Calculated properties

At the r²SCAN-L level, Hf6NiSe2 (space group P-62m) shows a mean density of states in a window of roughly ±0.2 eV centred on EF of 0.527 states/eV per atom. According to HISS, Pt5NiGeSi2(0 1 0) surface (space group Amm2, no. 38) (5.8 Å thick) has a mean density of states in a window of roughly ±0.2 eV centred on EF of 0.299 states/eV per atom. According to r2SCAN, Sr2CaAg6(10-10) surface (space group P6/mmm, no. 191) (7.1 Å thick) has a mean density of states in a window of roughly ±0.2 eV centred on EF of 0.316 states/eV per atom. According to PBEsol, PtNiCu3(1 1 0) surface (space group Imm2, no. 44) (4.2 Å thick) has a mean density of states in a window of roughly ±0.2 eV centred on EF of 1.062 states/eV per atom.